Relaxed structures from a DFT study of Ti substituting for Al at the Σ9 (221)[1-10] symmetric tilt grain boundary in CsCl-type RuAl

They can include metastable forms and reference structures, such as a clean host or a free molecule. Learned potentials proposed many of the starting structures, and made any amorphous part.

A bicrystal and its third vector (Al71Ru72Ti), relaxed in r2SCAN:
144
Lattice="6.328 6.328 0.0001 -6.328 6.328 0.0001 -0.0001 0.0003 24.4345" pbc="T T T"
Ru -2.11 4.21 0
Ru 2.111 4.21 0
Al -4.217 5.723 0
Al 0 5.72 0
Al 4.218 5.723 0
Al -2.106 9.144 0.003
Al 2.107 9.144 0.002
Ru 0 10.543 0
Ru -4.218 7.877 1.266
Ru 0 7.874 1.265
Ru 4.219 7.877 1.266
Al -2.109 6.269 1.669
Al 2.11 6.269 1.669
Al 0 12.597 1.668
Ru -4.219 4.907 2.189
Ru 0 4.908 2.19
Ru 4.219 4.907 2.189
Al -2.109 3.625 2.65
Al 2.109 3.625 2.65
Al 0 9.951 2.648
Ru 0 2.117 2.934
Ru -2.11 8.445 2.938
Ru 2.11 8.445 2.938
Al -4.219 7.011 3.681
Al 0 7.01 3.683
Al 4.219 7.011 3.681
Ru -2.11 5.638 4.165
Ru 2.11 5.638 4.165
Ru 0 11.966 4.162
Al 0 4.198 4.647
Al -2.109 10.522 4.644
Al 2.11 10.522 4.644
Ru -2.107 2.819 5.09
Ru 2.108 2.819 5.09
Ru 0 9.146 5.089
Al 0 1.447 5.554
Al -2.109 7.776 5.556
Al 2.11 7.776 5.556
Ru -4.218 6.329 6.106
Ru 0 6.333 6.109
Ru 4.218 6.329 6.106
Al -2.108 4.886 6.662
Al 2.108 4.886 6.662
Al 0 11.212 6.651
Ru 0 3.511 7.124
Ru -2.111 9.842 7.121
Ru 2.111 9.842 7.121
Al -2.111 2.134 7.568
Al 2.111 2.134 7.568
Al 0 8.47 7.575
Ru 0 0.692 8.051
Ru -2.106 7.027 8.056
Ru 2.106 7.027 8.056
Al -4.216 5.649 8.533
Al 0 5.644 8.532
Al 4.216 5.65 8.533
Ru -2.108 4.203 9.273
Ru 2.108 4.203 9.273
Ru 0 10.548 9.254
Al 0 2.695 9.571
Al -2.09 9.05 9.57
Al 2.09 9.05 9.569
Ru -4.208 7.756 10.032
Ru 0 7.752 10.042
Ru 4.208 7.756 10.032
Al 0 0.044 10.545
Al -2.102 6.384 10.536
Al 2.102 6.384 10.536
Ru 0 4.775 10.946
Ru -4.2 4.793 10.958
Ru 4.2 4.793 10.958
Ru 0 2.115 12.218
Al -2.097 3.519 12.216
Al 2.097 3.519 12.219
Al -4.229 6.941 12.218
Al 0 6.907 12.217
Al 4.229 6.941 12.218
Ru -2.099 8.452 12.218
Ru 2.099 8.452 12.218
Ti -0.001 9.826 12.223
Ru -4.199 4.793 13.478
Ru 0 4.776 13.489
Ru 4.199 4.793 13.478
Al 0 0.044 13.891
Al -2.102 6.384 13.899
Al 2.102 6.384 13.899
Ru -4.208 7.757 14.403
Ru 0 7.753 14.393
Ru 4.208 7.757 14.403
Al 0 2.696 14.864
Al -2.09 9.051 14.866
Al 2.09 9.051 14.866
Ru -2.108 4.203 15.162
Ru 2.108 4.203 15.162
Ru 0 10.549 15.183
Al 0 5.644 15.903
Al -4.216 5.65 15.902
Al 4.216 5.65 15.902
Ru 0 0.693 16.384
Ru -2.106 7.027 16.38
Ru 2.106 7.027 16.38
Al -2.111 2.134 16.867
Al 2.111 2.134 16.867
Al 0 8.47 16.86
Ru 0 3.511 17.311
Ru -2.111 9.842 17.314
Ru 2.111 9.842 17.314
Al -2.108 4.886 17.773
Al 2.108 4.886 17.773
Al 0 11.213 17.784
Ru -4.218 6.33 18.33
Ru 0 6.334 18.326
Ru 4.218 6.33 18.33
Al 0 1.448 18.881
Al -2.109 7.777 18.879
Al 2.11 7.777 18.879
Ru -2.108 2.82 19.345
Ru 2.108 2.82 19.345
Ru 0 9.146 19.347
Al 0 4.198 19.788
Al -2.109 10.522 19.792
Al 2.109 10.522 19.792
Ru -2.11 5.638 20.27
Ru 2.11 5.638 20.27
Ru 0 11.966 20.273
Al -4.219 7.012 20.754
Al 0 7.01 20.753
Al 4.219 7.012 20.754
Ru 0 2.118 21.501
Ru -2.11 8.445 21.497
Ru 2.11 8.445 21.497
Al -2.109 3.625 21.785
Al 2.109 3.625 21.785
Al 0 9.952 21.788
Ru -4.219 4.908 22.246
Ru 0 4.908 22.245
Ru 4.219 4.908 22.246
Al -2.109 6.27 22.766
Al 2.109 6.27 22.766
Al 0 12.598 22.768
Ru -4.217 7.878 23.17
Ru 0 7.875 23.171
Ru 4.217 7.878 23.17
Al 0 2.817 24.43

A bicrystal and its third vector (Al23Ru24Ti), relaxed in r2SCAN:
48
Lattice="4.2186 0 0 2.1093 6.328 0.0003 0 0.001 24.4581" pbc="T T T"
Al 4.219 2.82 0.005
Ru 2.109 4.213 0.002
Al 4.219 5.726 0.003
Ru 2.109 1.552 1.268
Al 2.109 6.272 1.673
Ru 4.219 4.908 2.189
Al 2.109 3.626 2.653
Ru 4.219 2.118 2.942
Al 2.109 0.683 3.684
Ru 2.109 5.639 4.165
Al 4.219 4.198 4.647
Ru 2.109 2.819 5.093
Al 4.219 1.446 5.561
Ru 2.109 0.005 6.11
Al 2.109 4.891 6.657
Ru 4.219 3.513 7.121
Al 2.11 2.134 7.575
Ru 4.219 0.702 8.067
Al 4.219 5.646 8.536
Ru 2.109 4.196 9.25
Al 4.219 2.724 9.587
Ru 2.109 1.432 10.058
Al 4.218 0.033 10.53
Ru 4.218 4.797 10.969
Al 2.109 0.598 12.231
Ru 4.218 2.117 12.231
Ti 2.108 3.535 12.239
Ru 4.219 4.798 13.494
Al 4.219 0.034 13.933
Ru 2.109 1.433 14.404
Al 4.219 2.725 14.876
Ru 2.109 4.199 15.214
Al 4.219 5.647 15.928
Ru 4.219 0.703 16.396
Al 2.109 2.135 16.887
Ru 4.219 3.514 17.342
Al 2.109 4.893 17.806
Ru 2.109 0.007 18.354
Al 4.219 1.447 18.902
Ru 2.109 2.82 19.371
Al 4.219 4.2 19.816
Ru 2.109 5.64 20.298
Al 2.109 0.685 20.779
Ru 4.219 2.12 21.521
Al 2.109 3.628 21.81
Ru 4.219 4.91 22.274
Al 2.109 6.274 22.79
Ru 2.109 1.554 23.195
